Simulation summary

Compound; Space group; experiment; Method; Result
BeB2O4; #7; -; r²SCAN; average volume per atom 7.0 Å3/atom
CuHgSBr; Pmma; CuHgSBr (orthorhombic): density = 6.57 g/cm³ (298 K, experimental density); r2SCAN+D4; "D_calc 6.60 g cm⁻³; energy above the lowest-energy combination of other phases 26 meV per atom"
LuYTaVO8; #5; -; HSE06; calculated VBM–CBM gap 4.24 eV
RbBrCl2; #180; -; HSE06; calculated VBM–CBM gap 3.97 eV
CoO(OH); Pmn21; -; PBE0; enthalpy of formation -1.22 eV per atom
La-Pt-In compound La2Pt2In; #127; -; r²SCAN; average volume per atom 24.8 Å3/atom
HgGa4P4Se; #160; -; r²SCAN; enthalpy of formation -0.45 eV per atom
Li5ON; #156; -; r²SCAN; average volume per atom 8.6 Å3/atom
LaZrSbO6; #149; -; PBE; average volume per atom 14.8 Å3/atom
BaAuTeF; #64; -; HSE06; calculated VBM–CBM gap 1.75 eV
FeNiSi; P63/mmc; -; r2SCAN+rVV10; enthalpy of formation -0.36 eV per atom
cesium manganese nitride (CsMn4N3); #123; -; r²SCAN; "D_calc 5.41 g cm⁻³; energy above the lowest-energy combination of other phases 163 meV per atom; E_coh 3.84 eV per atom"